Computed values

We ran r2SCAN on ruthenium metal (Fm$\bar{3}$m, cubic) (constant hydrostatic P = −2 GPa, tension ∥ [100], other σ$_{ij}$ relaxed, σ and ε referenced to the state under P alone) (remark: past the first instability in r2SCAN) and found that its min. Ru-Ru distance at max. stress (neighbors defined at zero strain) is 2.55 Å and its longest Ru–Ru bond length at peak stress (bonds as defined in the unstrained crystal) is 2.94 Å.